DFT results

With r2SCAN-L, we obtain for Sr3NiNb2O9 in P-3m1 a calculated band gap of 2.22 eV.
With GW (G₀W₀@PBE), we obtain for cubic perovskite CdKF$_3$ a calculated band gap of 6.05 eV.
Calculations on ilmenite-type ZnGeO$_3$ ((11$\bar{2}$0) plane strained biaxially by -0.75%) with mBJ yield a calculated band gap of 4.50 eV.
Calculations on GaIrNbLi in F$\bar{4}$3m with vdW-DF-C09 yield a calculated band gap of 0.35 eV.
With HSE06, we obtain for BaNiO3 in P63mc (+2% biaxial strain in the (10-10) plane, other dimensions held) a calculated band gap of 3.08 eV.
With PBEsol, we obtain for CsScS2 in P63/mmc (at 2 GPa) a calculated band gap of 1.45 eV.
With r2SCAN0, we obtain for Mo$_2$ZrO$_8$ in P$\bar{3}$m1 (pressurized to 3 GPa) a calculated band gap of 5.52 eV.
With DD-RSH-CAM, we obtain for PdK$_2$H$_6$ in Fm$\bar{3}$m a calculated band gap of 6.17 eV.